CdPbSSe [#160], (11-20)-oriented surface, 8.0 Å thick layer / LDA / γ$_{surf}$: 0.39 J/m2
CrB-type PbBa, (001)-oriented surface, 14.4 Å thick layer / AM05 / γ$_{surf}$: 0.54 J/m2
AgAu [#166], (10-10)-oriented surface, 4.2 Å thick layer / PBEsol (remark: doubtful: it includes the strain energy of another functional's geometry) / γ$_{surf}$: 1.36 J/m2
Hf2ZrWC4 [C2/m], (010) surface, 4.8 Å film / PBEsol / γ$_{surf}$: 3.52 J/m2